r²SCAN run on Au2BaTh2(105) surface [I4/mmm] finished: work function = 2.89 eV
r2SCAN+rVV10 run on half-Heusler PtSnTh(110) surface finished: work function = 3.62 eV
r2SCAN+rVV10 run on As2HK2Ti2(001) surface [I4/mmm] finished: work function = 2.03 eV
r²SCAN run on CuGaZr(10-12) surface [P63/mmc] finished: work function = 3.92 eV
r²SCAN run on CoMoP(111) surface [Pnma] finished: work function = 4.37 eV
GGA-PBE run on AuBe2Ir(111) surface [Fm-3m] finished: work function = 4.97 eV
r2SCAN+rVV10 run on Zr2HgH2 [I4/mmm], (103) surface finished: work function = 4.21 eV
GGA-PBE run on La(10-11) surface [P6/mmm] finished: work function = 2.93 eV; vs lab value: La (P63/mmc): work function 3.3 eV (value at 0 K)
GGA-PBE run on NaPd2Sc(111) surface [Fm-3m] finished: work function = 2.89 eV
r²SCAN run on AcGaGe(110) surface [Imma] finished: work function = 3.37 eV
GGA-PBE run on CsIrSi(001) surface [P4/nmm] finished: work function = 1.59 eV
r²SCAN run on Ga4Pt(001) surface [P4/mmm] finished: work function = 4.07 eV